Computed values

InP, P–P complex (P_In–P_In), charge state +1, total spin 1/2, approximate point group C1 / HSE06 (remark: this charge is never the stable one) / total spin-up minus spin-down population of the In atoms: 0.17 electrons / total spin-up minus spin-down population of the P atoms: 0.83 electrons